Within rev-vdW-DF2, RhHF$_5$ adsorbed on RhAl(110) exposing both Al and Rh atoms (remark: the surface itself rearranges; some starts fell apart, so it may be short-lived) is found to have a net Bader charge of the adsorbate of -2.24 e, a work function change upon adsorption at one adsorbate per 1.01 nm² of 1.86 eV and a highest harmonic vibrational frequency of the adsorbate of 1582 cm^-1.